Simulation summary

OH-terminated amorphous SiO₂ (4.1 OH nm⁻²), band of the antisymmetric Mo-Cl stretch of Cl bonded to Mo (one mode per cell) at the reacting site after the step O-H* + (O)2MoCl3* → (O)3MoCl2* + HCl (earlier: MoCl5 binds at O-H and loses Cl as HCl, then the grafted group loses Cl as HCl to another O-H), cell covering 1.5 square nanometres
functional: r2SCAN+rVV10
remark: one small patch, and a learned potential made the glass; the product may have lower forms; less sure, as it couples to atoms that were held
share of the assigned vibration in the band: 79 %